* tetragonal PbSi₄C₅ (I4̄m2, no. 119): PET-MAD-S 1.6+D3(BJ) (machine-learned potential) ΔE_f 0.1 eV atom⁻¹
* monoclinic HfTi₃O₈ (C2/m, no. 12): DFT-PBE (remark: doubtful: it includes the strain energy of another functional's geometry) ΔE_f -3.1 eV atom⁻¹
* IrRhCo2 (R-3m): revTPSS (remark: doubtful: it includes the strain energy of another functional's geometry) ΔE_f 0.1 eV atom⁻¹
* rhombohedral Ga₄PAs₃ (R3m, no. 160): PET-OMAD-S (machine-learned potential) ΔE_f -0.3 eV atom⁻¹
* tetragonal SnGe₃ (P4̄m2, no. 115): DFT (LDA) ΔE_f 0.0 eV atom⁻¹
* trigonal Cd₄SeTe₃ (P3m1, no. 156): DFT-PBEsol ΔE_f -0.4 eV atom⁻¹
* Sr2TiTaO6 (P4/mmm): DFT-PBE ΔE_f -3.2 eV atom⁻¹
* trigonal Cs₂HfWCl₆ (P3̄m1, no. 164): DFT-PBE ΔE_f -1.3 eV atom⁻¹
* WReS2Se2, sheet: DFT-PBEsol ΔE_f -0.5 eV atom⁻¹
* orthorhombic Pb₃SSeTe (Imm2, no. 44): revPBE ΔE_f -0.6 eV atom⁻¹
* hexagonal BiVAs₂Cl₂ (P6̄m2, no. 187): rev-vdW-DF2 (remark: doubtful: it includes the strain energy of another functional's geometry) ΔE_f -0.2 eV atom⁻¹
* monoclinic In₃AlAs₄ (Cc, no. 9): DFT (LDA) ΔE_f -0.3 eV atom⁻¹
* orthorhombic VMoGe₄ (Pmc2₁, no. 26): PET-OMat-S (machine-learned potential) ΔE_f -0.1 eV atom⁻¹
* orthorhombic In₃Tl₂AlSb₆ (C222, no. 21): DFT-PBEsol ΔE_f 0.0 eV atom⁻¹
* rhombohedral MnGeCl₆ (R3, no. 146): rev-vdW-DF2 ΔE_f -1.0 eV atom⁻¹
* orthorhombic Pb₃HfTi₂O₉ (Cmmm, no. 65): WC (remark: doubtful: it includes the strain energy of another functional's geometry) ΔE_f -2.4 eV atom⁻¹
* rhombohedral MgZn₆Se₇ (R3m, no. 160): PBE+D3(BJ) (remark: doubtful: it includes the strain energy of another functional's geometry) ΔE_f -0.7 eV atom⁻¹
* Ta2CSi (Pmmn): r2SCAN+SOC (remark: doubtful: it includes the strain energy of another functional's geometry) ΔE_f -0.3 eV atom⁻¹
* L12 NbRh₃: DFT-PBE ΔE_f -0.5 eV atom⁻¹
* orthorhombic PdNiSi₂ (Pmm2, no. 25): DFT-r2SCAN (remark: doubtful: it includes the strain energy of another functional's geometry) ΔE_f -0.4 eV atom⁻¹
* orthorhombic TiWSi₄ (Amm2, no. 38): PET-OMat-S (machine-learned potential) ΔE_f -0.3 eV atom⁻¹
* tetragonal CdHg₅Sb₄ (P4̄2m, no. 111): DFT-PBEsol ΔE_f 0.2 eV atom⁻¹
* orthorhombic Fe₃Co₄Ni (Amm2, no. 38): SevenNet-l3i5 (machine-learned potential) ΔE_f -0.1 eV atom⁻¹
* trigonal CaInCrF₆ (P321, no. 150): PBE+U ΔE_f -3.2 eV atom⁻¹